| compound | space group | case | functional | theoretical largest gap near E_F [eV] | theoretical ε(lowest unoccupied) − ε(highest occupied) [eV] |
|---|---|---|---|---|---|
| GeSi2N4 | Cc | neutral Ge-site vacancy (V_Ge), cell size N_atoms = 28 | PBE+D3(BJ) | 2.743 | 0.000 |